{"compound": "BaIn₄Sn₄ intermetallic", "space_group": "I4/mmm", "method": "r2SCAN+rVV10", "share of sunlight that a flat surface absorbs [%]": 29, "plasmonic quality −ε1/ε2 at 633 nm": 0.30, "reflectance at 633 nm [%]": 70, "transmittance of daylight through a film 10 nm thick [%]": 10, "contrast of the reflectance between polarisations at 633 nm [points]": 6, "ratio of the second-greatest to the greatest of the three principal plasma energies": 1}
{"compound": "BiLi₃BrCl₅", "space_group": "P1", "method": "DFT (PBEsol)", "density [g/cm³]": 3.62}
{"compound": "HfOBr₂", "space_group": "Immm", "method": "r2SCAN+rVV10", "highest vibration at Γ, without the longitudinal shift [cm⁻¹]": 474}
{"compound": "Pd₂La₂GeAs", "space_group": "P6̄m2", "method": "DFT (r2SCAN)", "calculated band gap [eV]": 0.0}
{"compound": "LuCuS₂ (lutetium copper sulfide)", "space_group": "Pnma", "method": "derived from a calculation of effective masses (r2SCAN on HSE06's structure, without spin-orbit coupling)", "ratio of the heavier carrier's mean mass to the lighter one's in r2SCAN": 1.86}
{"compound": "PbGeTeO₆", "space_group": "P312", "method": "DFT (r2SCAN)", "shear modulus [GPa]": 53, "Young's modulus [GPa]": 138}
{"compound": "LiNiAl₂ intermetallic", "space_group": "Fm3̄m", "method": "DFT (r2SCAN)", "volume [Å³/atom]": 12}
{"compound": "SrNiO₂ (strontium nickel oxide)", "space_group": "Cmcm", "method": "hybrid DFT (HSE06)", "calculated least direct gap [eV]": 3.12}